First-principles data

Formula, Symmetry, System, Functional, Mean outward shift of the defect site's first shell of neighbours [Å], Largest shift of a host atom [Å]
Al5InP3Sb3, "P3m1, no. 156", "neutral missing P atom (V_P) (site 1 of 3), 48-atom cell", DFT-r2SCAN, -0.313, 0.972